Computed values

With PET-OMat-S (machine-learned potential), we obtain for Ag (Im-3m) a total energy with respect to the face-centered cubic phase of 21.63 meV/atom.